Simulation summary

Calculations on a Zn atom (bonded to 5 O; to 4 O without the defect; 3.07 Å from the defect) at interstitial H (charge -1; as a hydroxyl; nearest metals Ga at 2.4 Å, Ga at 2.6 Å, Zn at 2.7 Å, Ga at 2.8 Å and In at 3.0 Å) in non-crystalline In–Ga–Zn oxide with [In]:[Ga]:[Zn] = 1:4:1 with HSE06 on r2SCAN geometries (remark: such values missed their lab check; a learned potential made the glass; it may ionize in a larger cell; metals trap two of the electrons, and in HSE06 such forms are almost never as stable as charge +1) yield a C_Q(⁶⁷Zn) of 39.4 MHz.
Calculations on a Zn atom (bonded to 4 O; 3.52 Å from the defect) at an O vacancy (charge +2; the missing O was bonded to 2 Ga and 1 Zn; nearest metals Ga at 1.9 Å, Zn at 2.2 Å, Zn at 3.3 Å, Zn at 3.5 Å and Zn at 3.5 Å) in amorphous Ga-Zn-O with Ga:Zn = 1:5 with HSE06 on r2SCAN geometries (remark: such values missed their lab check; a learned potential made the glass; includes a lasting rearrangement of the glass) yield a C_Q(⁶⁷Zn) of -6.5 MHz.
With r2SCAN with semicore states, we obtain for a Zn atom (bonded to 5 O at 1.92 to 2.40 Å) in non-crystalline In–Ga–Zn oxide with [In]:[Ga]:[Zn] = 5:1:6 (quenched sample no. 7, free of defects) (remark: such values missed their lab check; a learned potential made the glass; the sign means little, as η is near 1) a C_Q(⁶⁷Zn) of 11.7 MHz.
Calculations on a Zn atom (bonded to 4 O; 3.42 Å from the defect) at interstitial H (charge -1; as a hydroxyl; nearest metals Zn at 2.4 Å, Zn at 2.5 Å, Ga at 2.6 Å, Zn at 2.7 Å and Ga at 3.2 Å) in amorphous Ga-Zn-O with Ga:Zn = 1:2 with r2SCAN meta-GGA (remark: such values missed their lab check; a learned potential made the glass; the structure isn't a minimum in HSE06; metals trap two of the electrons, and in HSE06 such forms are almost never as stable as charge +1; includes a lasting rearrangement of the glass) yield a C_Q(⁶⁷Zn) of 16.1 MHz and a ηQ of 0.72.
With r2SCAN meta-GGA, we obtain for a Zn atom (neighbours O at 1.91, 1.99 and 2.11 Å; H at 1.63 Å; nearest metal Zn at 2.67 Å; 1.63 Å from the defect) at an O vacancy holding one H (charge +1; as H on metal; the missing O was bonded to 1 In and 3 Zn; nearest metals Zn at 1.9 Å, Zn at 1.9 Å, In at 2.4 Å, Zn at 2.8 Å and In at 3.0 Å) in amorphous In-Zn-O with In:Zn = 1:2 (remark: such values missed their lab check; a learned potential made the glass; includes a lasting rearrangement of the glass) a C_Q(⁶⁷Zn) of 21.5 MHz and a ηQ of 0.61.
With LAK on r2SCAN geometries, we obtain for a Zn atom (bonded to 5 O; to 4 O without the defect; 3.81 Å from the defect) at an O vacancy holding one H (charge +1; as H on metal; the missing O was bonded to 1 In and 2 Zn; nearest metals Zn at 1.8 Å, In at 2.0 Å, Zn at 2.6 Å, Zn at 3.4 Å and Zn at 3.4 Å) in non-crystalline In–Ga–Zn oxide with [In]:[Ga]:[Zn] = 2:1:3 (remark: such values missed their lab check; a learned potential made the glass) a C_Q(⁶⁷Zn) of 21.8 MHz.
Calculations on a Zn atom (bonded to 4 O; 2.87 Å from the defect) at interstitial H (charge +1; as a hydroxyl; nearest metals Ga at 2.4 Å, Ga at 2.4 Å, Ga at 2.8 Å, Zn at 2.9 Å and Ga at 3.0 Å) in amorphous Ga-Zn-O with Ga:Zn = 5:1 with LAK on r2SCAN geometries (remark: such values missed their lab check; a learned potential made the glass; the sign means little, as η is near 1) yield a C_Q(⁶⁷Zn) of 16.6 MHz.
Calculations on a Zn atom (bonded to 4 O; 2.47 Å from the defect) at interstitial H (charge +1; as a hydroxyl; nearest metals Ga at 2.4 Å, Ga at 2.5 Å, Zn at 2.5 Å, Ga at 2.6 Å and Ga at 3.4 Å) in amorphous Ga-Zn-O with Ga:Zn = 2:1 with HSE06 on r2SCAN geometries (remark: such values missed their lab check; a learned potential made the glass; includes a lasting rearrangement of the glass) yield a C_Q(⁶⁷Zn) of -17.5 MHz.
Calculations on a Zn atom (bonded to 4 O; 2.71 Å from the defect) at an O vacancy with one H 2.2 Å away (charge -1; as H on metal; the missing O was bonded to 1 Ga and 2 Zn; the metals nearest to the vacant site are Zn at 1.6 Å, Ga at 1.7 Å, Zn at 1.7 Å, Zn at 2.7 Å and Zn at 3.3 Å) in amorphous-phase InGaZnO4 with HSE06 on r2SCAN geometries (remark: such values missed their lab check; a learned potential made the glass; it may ionize in a larger cell; metals trap two of the electrons, and in HSE06 such forms are almost never as stable as charge +1) yield a C_Q(⁶⁷Zn) of 13.0 MHz.
With LAK on r2SCAN geometries, we obtain for a Zn atom (bonded to 4 O at 1.92 to 2.06 Å) in amorphous In-Ga-Zn oxide (In:Ga:Zn = 1:3:2) (defect-free, quenched sample 8) (remark: such values missed their lab check; a learned potential made the glass) a C_Q(⁶⁷Zn) of -18.4 MHz.
Calculations on a Zn atom (bonded to 4 O; 3.90 Å from the defect) at an O vacancy (charge +2; the missing O was bonded to 1 Ga and 2 Zn; nearest metals Zn at 1.8 Å, Ga at 2.4 Å, Zn at 2.5 Å, Zn at 2.7 Å and Ga at 2.8 Å) in amorphous In-Ga-Zn oxide (In:Ga:Zn = 1:3:6) with LAK on r2SCAN geometries (remark: such values missed their lab check; a learned potential made the glass; includes a lasting rearrangement of the glass; the sign means little, as η is near 1) yield a C_Q(⁶⁷Zn) of -18.4 MHz.
Calculations on a Zn atom (bonded to 5 O at 1.96 to 2.21 Å) in amorphous Ga-Zn oxide (Ga:Zn = 1:1) (defect-free, quenched sample 3) with r2SCAN with semicore states (remark: such values missed their lab check; a learned potential made the glass) yield a C_Q(⁶⁷Zn) of -12.0 MHz.